First-principles data

hexagonal V4B2SnGe [P-6m2, #187] was studied in r2SCAN-L, where its density of electronic states g(E) within roughly 0.2 eV on either side of the Fermi level equals 0.706 states/eV per atom.
Within MS1, trigonal TaSi2C3 [P3m1, #156] is found to have a density of electronic states g(E) within roughly 0.2 eV on either side of the Fermi level of 0.371 states/eV per atom.
MoSi2-type Ti2Zn [I4/mmm, #139] was studied in r2SCAN+SOC, where its density of electronic states g(E) within roughly 0.2 eV on either side of the Fermi level equals 0.839 states/eV per atom and its mean carrier speed at the Fermi energy equals 3.048 10⁵ m/s.
Within optB88-vdW, trigonal Ge6SiC [P3m1, #156] is found to have a density of electronic states g(E) within roughly 0.2 eV on either side of the Fermi level of 0.068 states/eV per atom.
Within PBEsol, trigonal Ta2Nb2CN [P-3m1, #164] (with the lattice vectors of Ta2Mo2CN) is found to have a density of electronic states g(E) within roughly 0.2 eV on either side of the Fermi level of 0.352 states/eV per atom, a free-carrier plasma energy averaged over all directions of 5.072 eV, a bare in-plane plasma frequency ω_p,ab of 4.903 eV, a Drude plasma frequency for light polarized along c of 5.392 eV, a direction-averaged resistivity scaling figure of merit (ρ_0λ) of 11.52 10⁻¹⁶ Ω m² and a (ρλ)_ab of 11.87 10⁻¹⁶ Ω m².
Within rMS-RPBEl, tetragonal Pd8TeS [P-4, #81] (-2.4% (001) biaxial strain, out-of-plane dimension fixed) is found to have a density of electronic states g(E) within roughly 0.2 eV on either side of the Fermi level of 0.439 states/eV per atom.
Ti3Ir2PtAl3 [P-62m] was studied in WC, where its density of electronic states g(E) within roughly 0.2 eV on either side of the Fermi level equals 0.383 states/eV per atom.
tetragonal Pd5AgTe [P4/mmm, #123] was studied in PBEsol (remark: doubtful: two programs disagree under PBEsol), where its density of electronic states g(E) within roughly 0.2 eV on either side of the Fermi level equals 0.485 states/eV per atom.
AlTe [Fm-3m] was studied in PBEsol, where its density of electronic states g(E) within roughly 0.2 eV on either side of the Fermi level equals 0.436 states/eV per atom and its mean carrier speed at the Fermi energy equals 10.03 10⁵ m/s.
Within LDA, orthorhombic MgTaAu2 [Pmmm, #47] is found to have a density of electronic states g(E) within roughly 0.2 eV on either side of the Fermi level of 0.563 states/eV per atom and a mean carrier speed at the Fermi energy of 6.657 10⁵ m/s.
Within MS-B86bl, Ni7Ge [Fm-3m] is found to have a density of electronic states g(E) within roughly 0.2 eV on either side of the Fermi level of 0.760 states/eV per atom, a spin polarization near the Fermi level of -49.40 % and a maximum site-projected spin moment of 0.770 μB.
Within r2SCAN+rVV10, A15 V3Ge [Pm-3n, #223] (ε_[110] = -1.2%, uniaxial) is found to have a density of electronic states g(E) within roughly 0.2 eV on either side of the Fermi level of 1.383 states/eV per atom, an energy relative to the unstrained structure of 0.761 meV atom⁻¹ and a σ_uniaxial (tensile > 0) of -1.657 GPa.
hexagonal AlNb2B6 [P6/mmm, #191] was studied in BEEF-vdW, where its density of electronic states g(E) within roughly 0.2 eV on either side of the Fermi level equals 0.255 states/eV per atom.
Within WC, orthorhombic Si3C [Imm2, #44] is found to have a density of electronic states g(E) within roughly 0.2 eV on either side of the Fermi level of 0.128 states/eV per atom.
tetragonal LaZnGa2 [P4/mmm, #123] was studied in mBEEF, where its density of electronic states g(E) within roughly 0.2 eV on either side of the Fermi level equals 0.442 states/eV per atom and its mean carrier speed at the Fermi energy equals 6.089 10⁵ m/s.
Within r²SCAN, tetragonal Zr4WCr [P4/mmm, #123] (with the lattice vectors of Ta4WCr) is found to have a density of electronic states g(E) within roughly 0.2 eV on either side of the Fermi level of 1.128 states/eV per atom, a spin polarization near the Fermi level of -10.73 % and a maximum site-projected spin moment of 1.565 μB.
Within HSE06, rhombohedral Cr3N2 [R-3m, #166] is found to have a density of electronic states g(E) within roughly 0.2 eV on either side of the Fermi level of 0.441 states/eV per atom.
tetragonal TiPtAl2 [P4/mmm, #123] (with the lattice vectors of TiNiAl2) was studied in HSE06, where its density of electronic states g(E) within roughly 0.2 eV on either side of the Fermi level equals 0.259 states/eV per atom and its mean carrier speed at the Fermi energy equals 5.433 10⁵ m/s.
Within LDA, trigonal VSiGe [P3212, #153] is found to have a density of electronic states g(E) within roughly 0.2 eV on either side of the Fermi level of 0.590 states/eV per atom.
Within HSE06, cubic ZrRuPdGa [F-43m, #216] is found to have a density of electronic states g(E) within roughly 0.2 eV on either side of the Fermi level of 0.568 states/eV per atom and a mean carrier speed at the Fermi energy of 4.803 10⁵ m/s.
Within LDA, tetragonal NiAgSn [I4/mmm, #139] is found to have a density of electronic states g(E) within roughly 0.2 eV on either side of the Fermi level of 0.617 states/eV per atom.
Within optB88-vdW, trigonal InAl3N3As [P3m1, #156] is found to have a density of electronic states g(E) within roughly 0.2 eV on either side of the Fermi level of 0.114 states/eV per atom.
Within PBEsol, trigonal SrLaAu2P2 [P-3m1, #164] (ε_[11-20] = -2.4%, uniaxial) is found to have a density of electronic states g(E) within roughly 0.2 eV on either side of the Fermi level of 0.368 states/eV per atom, an energy relative to the unstrained structure of 5.719 meV atom⁻¹ and a σ_uniaxial (tensile > 0) of -3.441 GPa.
tetragonal PtAu2Zn [P4mm, #99] (with the lattice vectors of NiAu2Zn) was studied in r²SCAN, where its density of electronic states g(E) within roughly 0.2 eV on either side of the Fermi level equals 0.248 states/eV per atom, its free-carrier plasma energy averaged over all directions equals 7.342 eV, its bare in-plane plasma frequency ω_p,ab equals 6.919 eV, its Drude plasma frequency for light polarized along c equals 8.122 eV, its direction-averaged resistivity scaling figure of merit (ρ_0λ) equals 10.73 10⁻¹⁶ Ω m² and its (ρλ)_ab equals 11.54 10⁻¹⁶ Ω m².